Calculated properties

| compound | space group | system | method | remark | result |
|---|---|---|---|---|---|
| Mg2HgZnTe4 | C2 | - | PBEsol+D3(BJ) | - | hole effective mass m$_h$* harmonically averaged over directions 0.280 m_e |
| defect chalcopyrite zinc gallium telluride | I$\bar{4}$ | - | GGA-PBE | - | hole effective mass m$_h$* harmonically averaged over directions 0.208 m_e; highest phonon frequency at q = 0 for the cell used in the calculation 203.3 1/cm |
| ordered SnSe$_{0.5}$S$_{1.5}$ | P$\bar{3}$m1 | isolated sheet, layer count 3 | DFT-LDA | doubtful | hole effective mass m$_h$* harmonically averaged over directions 0.552 m_e |
| BaSrHfTiO6 | Pmmm | - | GGA-PBE | doubtful | hole effective mass m$_h$* harmonically averaged over directions 1.237 m_e |
| PbPTe3 | R-3 | - | r2SCAN+rVV10 | - | hole effective mass m$_h$* harmonically averaged over directions 0.415 m_e |
| Pb$_3$S$_2$Se | P$\bar{3}$m1 | - | RPBE | doubtful | hole effective mass m$_h$* harmonically averaged over directions 0.106 m_e |
| SnPS3 | R-3 | sheet, 2 layers | rev-vdW-DF2 | - | hole effective mass m$_h$* harmonically averaged over directions 0.522 m_e |
| calcium molybdate | I4$_1$/amd | - | GGA-PBE | doubtful | hole effective mass m$_h$* harmonically averaged over directions 8.269 m_e |
| Pb5SeTe4 | R-3m | - | GGA-PBEsol | doubtful | hole effective mass m$_h$* harmonically averaged over directions 0.106 m_e |
| 2H-tin disulfide | P$\bar{3}$m1 | - | DFT-LDA | - | hole effective mass m$_h$* harmonically averaged over directions 0.619 m_e |
| ordered BiSbS$_{1.5}$Te$_{0.25}$Se$_{1.25}$ | Pm | - | r2SCAN+D3(BJ) | - | hole effective mass m$_h$* harmonically averaged over directions 0.471 m_e; ΔE$_{mix}$ vs. R3m Bi$_2$Sb$_2$S$_3$Te$_3$ and R3m Bi$_2$Sb$_2$S$_3$Se$_3$ 6.134 meV per atom |
| β-CdH$_2$O$_2$ | - | isolated sheet, layer count 3 | optB88-vdW | doubtful | hole effective mass m$_h$* harmonically averaged over directions 1.115 m_e |
| HfSSe | Cm | - | r2SCAN+D3(BJ) | doubtful | hole effective mass m$_h$* harmonically averaged over directions 0.317 m_e |
| Al$_2$As$_3$B$_3$GaN$_3$ | P$\bar{6}$2m | - | PBEsol+D3(BJ) | - | hole effective mass m$_h$* harmonically averaged over directions 0.198 m_e |
| La2LuScO6 | Pm | - | r²SCAN | doubtful | hole effective mass m$_h$* harmonically averaged over directions 2.746 m_e |
| ordered W$_{0.5}$Mo$_{0.5}$Se$_2$ | Pmma | isolated sheet, thickness 1 layer | r²SCAN | - | hole effective mass m$_h$* harmonically averaged over directions 0.531 m_e |